DFT results

| Formula | Space group | Case | measured | Method | Remark | Result |
|---|---|---|---|---|---|---|
| GeSiO4 | P-42_1m | +1.5% [001] uniaxial strain, lateral dimensions fixed | - | PBEsol | without LO-TO splitting | highest zone-center phonon frequency 857 cm⁻¹ |
| C14 ScFe2 | P6_3/mmc | biaxially strained by -3% in the (10-10) plane | - | LDA | - | density of states within about 0.4 eV of the Fermi level 0.925 states/eV per atom; spin polarisation near the Fermi level 2.61 %; largest spin moment on one atom 1.539 μB |
| SrGeCO | R3m | - | - | PBE | - | density of states within about 0.2 eV of the Fermi level 1.162 states/eV per atom; mean Fermi velocity 1.725 10⁵ m/s |
| PtCu | P4/mmm | - | - | PET-OMat-S (machine-learned potential) | - | formation energy -0.13 eV per atom |
| CdCl2-type CdBr2 | R-3m | - | band gap = 4.5 eV | PBE0@PBE | - | calculated smallest direct gap 4.756 eV |
| pyrargyrite Ag3SbS3 | R3c | biaxially strained by +2.4% in the (0001) plane | - | LDA | - | hole mass (harmonic mean over directions) 0.402 m_e; energy relative to the unstrained cell 1.025 meV/atom; mean in-plane stress, positive in tension 0.261 GPa |
| HgPtF6 | R-3m | - | - | GW (G0W0 from PBE) | - | calculated band gap 3.75 eV |
| Ga2PAs | Pmn2_1 | - | - | GFN1-xTB (tight binding) | - | volume 23.2 Å³ per atom |
| LaTiBiO6 | P312 | - | - | PBEsol+U | doubtful | hole mass (harmonic mean over directions) 3.219 m_e |
| KLaTi2O6 | P4/mmm | - | - | PBEsol | - | mean electronic relative permittivity 6.468; long-wavelength refractive index (mean over directions) 2.543; birefringence (extraordinary less ordinary index) 0.006 |
| CuPdNiZn | F-43m | - | - | PW91 | - | mean Fermi velocity 7.092 10⁵ m/s |
| SiHfSe4 | Cmmm | - | - | PBE | - | volume 23.8 Å³ per atom |
| SrRuO3 | I4/mcm | +3% uniaxial strain along [001], other dimensions held | unstrained SrRuO3 (orthorhombic perovskite, Pnma): saturation moment per atom = 0.28 μB | PBE | - | net magnetic moment 0.40 μB per atom |
| BaSrHf2O6 | P4/mmm | -2% uniaxial strain along [001] | - | PBE | - | mean electron effective mass 0.46 electron masses |
| Pt3Ge2 | Cmcm | +2.4% [010] uniaxial strain, lateral dimensions fixed | - | SevenNet-0 (machine-learned potential) | - | energy relative to the unstrained cell 6.060 meV/atom; uniaxial stress, positive in tension 4.683 GPa |
| SrNi2As2 | I4/mmm | (001) in-plane biaxial strain of +2.4%, no out-of-plane cell relaxation | - | PBE | - | density of states within about 0.2 eV of the Fermi level 0.641 states/eV per atom; energy relative to the unstrained cell 11.36 meV/atom; mean in-plane stress, positive in tension 4.013 GPa |
| Sc2InAl2N5 | Immm | +1.5% [100] uniaxial strain | - | r²SCAN | - | mean electron effective mass 0.70 electron masses |
| ScInGa2O6 | R3 | - | - | SevenNet-l3i5 (machine-learned potential) | - | volume 11.3 Å³ per atom |
| As4P3Br3 | - | two-dimensional structure, +2.4% uniaxial strain along the shortest lattice vector, other dimensions fixed | - | PBE | doubtful | electron affinity 4.68 eV |
| FePtNi6 | Fm-3m | - | - | LDA | - | density of states within about 0.2 eV of the Fermi level 1.188 states/eV per atom; spin polarisation near the Fermi level -64.57 %; largest spin moment on one atom 2.891 μB |
| GaAl4P2Sb3 | R3m | biaxially strained by -1.5% in the (10-10) plane | - | PET-MAD-S 1.6 (machine-learned potential) | - | volume 25.1 Å³ per atom |
| La6Mn6Si17 | I-43m | - | - | PBE | - | net magnetic moment 0.62 μB per atom |
| Mn3Sn | P6_3/mmc | antiferromagnetic order between adjacent (0001) planes | - | PW91 | doubtful: it includes the strain energy of another functional's geometry | energy relative to the ferromagnetic start -38.54 meV per Mn atom |
| Sn2Ge3SiN8 | C2/m | - | - | MACE-MPA-0 (machine-learned potential) | - | lowest optical phonon at the zone centre (negative if imaginary) 114.6 cm⁻¹ |